Computed values

When magnesium cadmium zinc telluride (Mg$_2$CdZnTe$_4$) (space group Cm) (-1% uniaxial deformation along [001]) is calculated with TPSSh, the calculated smallest valence-to-conduction band gap at the same k-point is 2.217 eV.

When intermetallic CrFeIr$_2$ (space group P2/m) is calculated with DFT-PBEsol, the density of electronic states g(E) within roughly 0.2 eV on either side of the Fermi level is 0.975 states/eV per atom, the spin polarization ratio near the Fermi energy is 13.37 % and the largest local magnetic moment (spin contribution) is 1.301 μ_B.